Simulation summary

With r2SCAN molecular dynamics, we obtain for the recoil ejection of Si from the surface of bare β-Si₃N₄(10-10) after 2 N → 3 O substitution at 3.0 nm⁻² (Si kicked along the outward surface normal with 22.08 eV, bonded by 1 Si-N and 3 Si-O bonds, 1.04 Å beneath the topmost atom, 1.32 nm² supercell, T = 0 K, single trajectory) a perpendicular kinetic energy E_⊥ of Si at 42.68 fs of 3.50 eV, a perpendicular kinetic energy E_⊥ of Si at 54.22 fs of 2.38 eV, a perpendicular kinetic energy E_⊥ of Si at 67.65 fs of 1.78 eV and a perpendicular kinetic energy E_⊥ of Si at 82.33 fs of 1.53 eV.